Calculated properties

Q: What does r2SCAN give for the germanium–carbon complex (Ge$_{\mathrm{Si}}$–C$_{\mathrm{Si}}$) in beta-trisilicon tetranitride (P6$_{3}$/m, #176) (charge +1, C1 symmetry)?
A: The average distance between the defect C atom and 3 neighboring N atoms is 1.392 angstrom and the total spin moment m$_{spin}$ is 1 Bohr magnetons.